Calculated properties

MAX-phase niobium gallium carbide, neutral missing niobium atom (v_Nb), 32-atom cell; PBE; mean radial shift ⟨Δr⟩ of the defect's first neighbours (negative if inward): -0.004 Å; displacement d_max of the most displaced host atom: 0.103 Å
Al₂AsSb (P3m1, #156), neutral aluminum-on-arsenic antisite (Al_As) (site 2 of 3), 48-atom cell; r2SCAN; mean radial shift ⟨Δr⟩ of the defect's first neighbours (negative if inward): 0.065 Å; displacement d_max of the most displaced host atom: 0.075 Å
HfSnO₄ (Cmmm, #65), neutral missing oxygen atom (v_O) (next to 2 Hf and 1 Sn), 24-atom cell; PBEsol; mean radial shift ⟨Δr⟩ of the defect's first neighbours (negative if inward): -0.118 Å; displacement d_max of the most displaced host atom: 0.657 Å
GeSb2S4 (R3m), neutral Sb-on-S antisite (site 1 of 4), 28-atom cell; rev-vdW-DF2; mean radial shift ⟨Δr⟩ of the defect's first neighbours (negative if inward): 0.062 Å; displacement d_max of the most displaced host atom: 0.106 Å
rock-salt NaCl (Fm-3m), neutral Cl vacancy, 54-atom cell; PBEsol; mean radial shift ⟨Δr⟩ of the defect's first neighbours (negative if inward): -0.002 Å; displacement d_max of the most displaced host atom: 0.002 Å
orthorhombic barium bromide (Pnma, #62), neutral missing barium atom (v_Ba), 24-atom cell; r2SCAN; mean radial shift ⟨Δr⟩ of the defect's first neighbours (negative if inward): -0.098 Å; displacement d_max of the most displaced host atom: 1.770 Å
HfSi₃O₈ (C2/m, #12), neutral missing silicon atom (v_Si) (site 2 of 2), 24-atom cell; PBEsol; mean radial shift ⟨Δr⟩ of the defect's first neighbours (negative if inward): 0.151 Å; displacement d_max of the most displaced host atom: 0.369 Å
Hf₄AlN₃ (P6₃/mmc, #194), neutral missing nitrogen atom (v_N) (site 1 of 2), 48-atom cell; PBE; mean radial shift ⟨Δr⟩ of the defect's first neighbours (negative if inward): 0.043 Å; displacement d_max of the most displaced host atom: 0.047 Å